DFT results

[r2SCAN meta-GGA] tetragonal TiAlSbO6 (P4_2nm, No. 102): formation energy from the elements = -2.65 eV per atom
[GGA-PBEsol] orthorhombic LiAl3Si6 (lithium aluminum silicide) (Pmma, No. 51): formation energy from the elements = 0.02 eV per atom
[r2SCAN+rVV10] K2MgH4 (I4/mmm): formation energy from the elements = -0.37 eV per atom
[r2SCAN+rVV10] orthorhombic Cd4Ba9Sb8Te (Imm2, No. 44): formation energy from the elements = -1.14 eV per atom
[r2SCAN meta-GGA] hexagonal RuSi3 (ruthenium silicide) (P6_3/mmc, No. 194): formation energy from the elements = 0.07 eV per atom
[r2SCAN+U] monoclinic LiCu3Hf2O6 (lithium copper hafnium oxide) (C2/m, No. 12): formation energy from the elements = -2.40 eV per atom
[r2SCAN meta-GGA] rhombohedral Sr3SnS4 (strontium tin sulfide) (R3m, No. 160): formation energy from the elements = -1.97 eV per atom
[r2SCAN meta-GGA] orthorhombic Y4CuSb4 (yttrium copper antimonide) (Pnma, No. 62), treated as non-magnetic: formation energy from the elements = -1.19 eV per atom
[r2SCAN+rVV10] Cs6RbNaPb8 (Pa-3): formation energy from the elements = -0.37 eV per atom
[r2SCAN meta-GGA] hexagonal Y3N2Te (P6_3/mmc, No. 194): formation energy from the elements = -1.70 eV per atom
[r2SCAN meta-GGA] Er3Co2Ge4 (C2/m): formation energy from the elements = -0.73 eV per atom
[HSE06 hybrid DFT] tetragonal Sb12SiO20 (I-4, No. 82): formation energy from the elements = -1.38 eV per atom
[r2SCAN+rVV10] LiMg4Cu4Ge4 (Pmm2): formation energy from the elements = -0.18 eV per atom
[r2SCAN+rVV10] monoclinic Ti10CuGa2Sb5 (titanium copper gallium antimonide) (Cm, No. 8): formation energy from the elements = -0.60 eV per atom
[r2SCAN meta-GGA] Pt2Mo-type MoNi2 (Immm): formation energy from the elements = -0.04 eV per atom
[GGA-PBEsol] monoclinic Cu5S2Cl3 (C2, No. 5): formation energy from the elements = -0.36 eV per atom